{"compound": "rock-salt indium(II) telluride", "method": "DFT-PBEsol", "density of states within about 0.2 eV of the Fermi level [states/eV per atom]": 0.452, "mean Fermi velocity [10⁵ m/s]": 10.27}